First-principles data

Task: estimate the r²SCAN result for InRu₂Zr (space group Fm3̄m).
Answer: C11 279 GPa, C12 145 GPa and C44 89.2 GPa

Task: estimate the r2SCAN+rVV10 result for F₅P (space group I4/m).
Answer: C16 0.0 GPa

Q: What does r²SCAN give for Sc4AsPS2 (space group P2/m)?
A: The C44 is 80.7 GPa, the C55 is 79.9 GPa, the C66 is 68.2 GPa, the C15 is -19.9 GPa, the C25 is 18.2 GPa and the C35 is 0.1 GPa.

Q: What does r2SCAN+U give for Ba₆Co₅O₁₅ (space group P1)?
A: The C45 is 15.4 GPa, the C46 is 16.3 GPa and the C56 is 15.7 GPa.

Task: estimate the r²SCAN result for Ag₄CaGe₂ (space group Cmmm).
Answer: C11 116 GPa, C12 72.1 GPa, C13 38.6 GPa, C22 113 GPa, C23 71.7 GPa and C33 117 GPa

Q: What does r2SCAN+rVV10 give for KBi(C₂O₄)₂·5H₂O (space group Fdd2)?
A: The C44 is 24.6 GPa, the C55 is 6.1 GPa and the C66 is 8.4 GPa.

Q: What does r2SCAN+U give for CeO₃V (space group P2₁/c)?
A: The C46 is -1.7 GPa.

Task: estimate the r²SCAN result for Na(C₂H₅O₂N)(NO₃) (space group Cc).
Answer: C11 29.3 GPa, C12 20.5 GPa, C13 16.8 GPa, C22 59.5 GPa, C23 15.9 GPa and C33 27.4 GPa